Calculated properties

compound	symmetry	case	expt.	method	remark	result
eta2-AlCu	-	ε = +4.5% along [001], all other strain components zero	-	LDA	-	density of states within about 0.2 eV of the Fermi level 0.211 states/eV per atom; energy relative to the unstrained cell 15.98 meV/atom; uniaxial stress, positive in tension 8.389 GPa
tetragonal Y2TiAlO6	P4/mmm, no. 123	-	-	PBE	-	density of states within about 0.2 eV of the Fermi level 0.316 states/eV per atom
tetragonal La2TiFeO6	P4/mmm, no. 123	-	-	PBEsol	-	density of states within about 0.2 eV of the Fermi level 0.401 states/eV per atom; spin polarisation near the Fermi level -59.80 %; largest spin moment on one atom 1.364 μB
tetragonal Sc6CdB2Sb	P4/mmm, no. 123	+3.6% [001] uniaxial strain	-	PBEsol	-	density of states within about 0.2 eV of the Fermi level 0.666 states/eV per atom; energy relative to the unstrained cell 12.86 meV/atom; uniaxial stress, positive in tension 5.763 GPa
Cu2ZnPbS4	I-4	-	-	LDA	doubtful	density of states within about 0.2 eV of the Fermi level 0.238 states/eV per atom
Th2Pd	I4/mcm	on the lattice of Th2Cu	-	r2SCAN	doubtful	density of states within about 0.2 eV of the Fermi level 1.032 states/eV per atom
hexagonal HfMoN2	P-6m2, no. 187	ε = -3% along [1-100], all other strain components zero	-	LDA	-	density of states within about 0.2 eV of the Fermi level 0.263 states/eV per atom; mean Fermi velocity 2.855 10⁵ m/s
monoclinic TaMo7	C2/m, no. 12	-	-	r2SCAN	-	density of states within about 0.2 eV of the Fermi level 0.509 states/eV per atom
FeTe	Fm-3m	-	FeTe (P4/nmm): ordered moment 2 μB (for Fe, approximate, slightly off-stoichiometric)	WC	not the ground state	density of states within about 0.2 eV of the Fermi level 2.429 states/eV per atom; mean Fermi velocity 2.027 10⁵ m/s; spin polarisation near the Fermi level -79.93 %; largest spin moment on one atom 2.494 μB
ZrSeTe	-	sheet, +1% uniaxial strain in its plane, at right angles to a shortest lattice vector	-	PBEsol	-	density of states within about 0.2 eV of the Fermi level 0.261 states/eV per atom; energy relative to the unstrained cell 0.213 meV/atom; uniaxial stress, positive in tension 0.424 N/m
TiVN2	Pmm2	-	-	WC	-	density of states within about 0.2 eV of the Fermi level 0.790 states/eV per atom; mean Fermi velocity 2.136 10⁵ m/s
monoclinic CoPt3Si4	Pm, no. 6	+0.5% equibiaxial strain in (001)	-	r2SCAN	-	density of states within about 0.2 eV of the Fermi level 0.255 states/eV per atom; energy relative to the unstrained cell 0.758 meV/atom; mean in-plane stress, positive in tension 1.696 GPa
monoclinic Ta4Cr2N3	C2/m, no. 12	-	-	r2SCAN	-	density of states within about 0.2 eV of the Fermi level 0.493 states/eV per atom; spin polarisation near the Fermi level 47.39 %; largest spin moment on one atom 2.126 μB
L21 LuCu2In	-	under +1.5% shear between [110] and [001]	-	PBE	-	density of states within about 0.2 eV of the Fermi level 0.321 states/eV per atom; mean Fermi velocity 7.253 10⁵ m/s
tetragonal V8CP	P4/mmm, no. 123	under 6 GPa pressure	-	LDA	-	density of states within about 0.2 eV of the Fermi level 1.226 states/eV per atom
cubic W3Re	Pm-3n, no. 223	-3% equibiaxial strain in (001)	-	optB88-vdW	-	density of states within about 0.2 eV of the Fermi level 0.774 states/eV per atom
cubic Sc3GaC	Pm-3m, no. 221	-	-	PBEsol	doubtful	density of states within about 0.2 eV of the Fermi level 0.170 states/eV per atom
cubic SrVO3	-	under 12 GPa pressure	-	PBE+U	-	density of states within about 0.2 eV of the Fermi level 0.260 states/eV per atom; spin polarisation near the Fermi level 100 %
K2BiNbO6	Pmm2	-	-	PBEsol	-	density of states within about 0.2 eV of the Fermi level 0.247 states/eV per atom
orthorhombic Ag3Cd	Pnnm, no. 58	-	-	PBE	-	density of states within about 0.2 eV of the Fermi level 0.285 states/eV per atom
cubic LiCaCuAl	F-43m, no. 216	in the LiCaAgAl lattice	-	PBE	-	density of states within about 0.2 eV of the Fermi level 0.625 states/eV per atom; mean Fermi velocity 4.295 10⁵ m/s
MoReS2Se2	-	free-standing 2D crystal, in-plane uniaxial ε = +3%, ⊥ shortest lattice translation	-	WC	-	density of states within about 0.2 eV of the Fermi level 0.467 states/eV per atom
B2 TiOs	Pm-3m	-	-	PBE	-	density of states within about 0.2 eV of the Fermi level 0.215 states/eV per atom
trigonal SnGeTe4	P-3m1, no. 164	-	-	r2SCAN	doubtful	density of states within about 0.2 eV of the Fermi level 0.715 states/eV per atom